First-principles data

Calculations on PtFeMn [P3m1, trigonal] with DFT-r2SCAN yield a density of states within about 0.2 eV of the Fermi level of 1.264 states/eV per atom and a mean Fermi velocity of 3.294 10⁵ m/s.
Calculations on copper gallium sulfide [P3m1, trigonal] (-2% isotropic strain within the (0001) plane) with DFT-r2SCAN (remark: doubtful) yield a density of states within about 0.2 eV of the Fermi level of 0.039 states/eV per atom.
With WC, we obtain for Pt2Pd3Ge2Sn3 [P3m1] a density of states within about 0.2 eV of the Fermi level of 0.480 states/eV per atom.
Calculations on Nb2CoNiSi2 [R-3m] with DFT-PBEsol (remark: doubtful) yield a density of states within about 0.2 eV of the Fermi level of 0.498 states/eV per atom.
Calculations on InCu2Ag [R-3m, rhombohedral] (at 4.5 GPa) with DFT-r2SCAN yield a density of states within about 0.2 eV of the Fermi level of 0.254 states/eV per atom.
With DFT-r2SCAN, we obtain for a sheet of LuTe3 a density of states within about 0.2 eV of the Fermi level of 0.293 states/eV per atom.
With WC, we obtain for TiZr2Nb2N5 [R-3m, rhombohedral] (remark: doubtful: the k-mesh, or the interpolation on it, may be too coarse) a density of states within about 0.2 eV of the Fermi level of 0.358 states/eV per atom.
Calculations on NiCoRu [I4mm, tetragonal] with DFT-PBEsol yield a density of states within about 0.2 eV of the Fermi level of 1.437 states/eV per atom, a mean Fermi velocity of 2.953 10⁵ m/s, a spin polarisation near the Fermi level of -4.01 % and a largest spin moment on one atom of 0.861 μB.
With DFT-PBE, we obtain for rhombohedral antimony [R-3m, rhombohedral] (-0.75% isotropic strain within the (10-10) plane) (remark: doubtful: the k-mesh, or the interpolation on it, may be too coarse) a density of states within about 0.2 eV of the Fermi level of 0.077 states/eV per atom.
With DFT-r2SCAN, we obtain for Al2CuNi [P4/mmm, tetragonal] (ε_biax = +3.6% in the (001) plane, all other strains zero) a density of states within about 0.2 eV of the Fermi level of 0.252 states/eV per atom and a mean Fermi velocity of 8.892 10⁵ m/s.
With MS2, we obtain for a sheet of Mo3Nb2VS12 (+3% biaxial strain in its plane) a density of states within about 0.2 eV of the Fermi level of 0.380 states/eV per atom.
With DFT (LDA), we obtain for SnCdLi2 [Fm-3m, cubic] a density of states within about 0.2 eV of the Fermi level of 0.330 states/eV per atom.